Calculated properties

FeCo₃ [Pmm2], (010) biaxial strain, ε = -1%
functional: PBE
density of states within about 0.2 eV of the Fermi energy: 1.088 states/eV per atom
Fermi velocity averaged over the Fermi surface: 2.252 10⁵ m/s
near-E_F spin polarization: -71.56 %
maximum spin magnetic moment on a single atom: 2.518 μ_B
elastic strain energy: 2.990 meV atom⁻¹
average in-plane normal stress (+ tensile, − compressive): -4.525 GPa